Q: What does DFT-r2SCAN give for InAl3P2As2 (Amm2) (+2.4% uniaxial strain along [100]) (remark: without LO-TO splitting)?
A: The highest-frequency Γ mode without LO–TO splitting is 399 cm-1.

Task: estimate the DFT-HSE06 result for hexagonal BaSbSi (P-6m2) (on the lattice of BaGeSi).
Answer: density of electronic states g(E) within roughly 0.2 eV on either side of the Fermi level 0.482 states/eV per atom

Q: What does DFT-PBEsol give for rhombohedral MgZn3S3Se (R3m)?
A: The average volume per atom is 20.8 Å³ per atom.

Q: What does DFT-HSE06 give for tetragonal Mg2PbSiBi4 (I-4)?
A: The computed band gap E_g is 0.00 eV.